Computed values

| Compound | Symmetry | Functional | K_0 [GPa] |
|---|---|---|---|
| orthorhombic Ge₆Hf₂Ta | C222 | PBEsol | 141 |
| tetragonal Cu₄Pt₅W | P4/mmm | PBEsol | 237 |
| MgBeSi2As3P | P1 | PET-OMAD-S (machine-learned potential) | 72 |
| tetragonal Ba₂I₂MgS₂ | I4/mmm | PBEsol | 36 |
| Ni4Co8PdPt3 | P3m1 | EAM (force field) | 184 |
| tetragonal Nb₂Ru | I4/mmm | PBEsol | 232 |
| monoclinic Mg₂S₄SeZn₃ | Cm | MACE-MPA-0 (machine-learned potential) | 61 |
| orthorhombic Cl₂CrO₂Tl | Pmm2 | rVV10 | 39 |
| rhombohedral ordered In₀.₈₇₅Ga₀.₁₂₅Se | R3m | rVV10 | 29 |
| rhombohedral AgCuInPd₂ | R3m | PET-OMAD-S (machine-learned potential) | 131 |
| orthorhombic Ca₂Pb₄S₃Se₃ | Pmmm | PET-OMat-S (machine-learned potential) | 49 |
| monoclinic Ag₂Al₅Cu₃ | Cm | PET-OMat-S (machine-learned potential) | 96 |
| TiMoGe2Si2 | F222 | r2SCAN | 154 |
| cubic Pd₁₂W | Im3̄ | PET-MAD-S 1.6 (machine-learned potential) | 168 |
| hexagonal BiC₂InNb₄ | P6̄m2 | PBEsol | 166 |
| wolframite-type MgMoO₄ | P2/c | PBEsol | 137 |